Calculated properties

r2SCAN with semicore states gives a Zn atom (bonded to 4 O at 1.89 to 2.09 Å) in a-InGaZnO₄ (cooling rate 3 K/ps) (quenched sample no. 2, free of defects) (remark: such values missed their lab check; a learned potential made the glass) a quadrupole coupling C_Q of ⁶⁷Zn of 21.5 MHz.